Calculated properties

Compound; Space group; Case; Functional; Computed E_g^dir [eV]
Bi₂BaO₄; C2/m, No. 12; +2.4% biaxial strain in (100), no Poisson relaxation; RS-DDH; 4.324